Calculated properties

According to GGA-PBEsol, the (0 0 1) surface of Cu₆GeZn₂ (space group P-1, #2) has a surface energy of 1.09 J/m2.

According to Meep, on r²SCAN+rVV10, B20 MnSi has a wire-grid extinction ratio at 248 nm of 47.7 dB and a wire-grid transmittance at 248 nm of 39 %.

According to r²SCAN, the (1 1 0) surface of Ge₂Ni₇Zn₆ (space group Fd-3m, #227) (without spin polarization) has a surface energy of 1.46 J/m2.

According to r²SCAN, Ce₃Ga (space group Pm-3m, #221) has a bulk modulus of 40 GPa.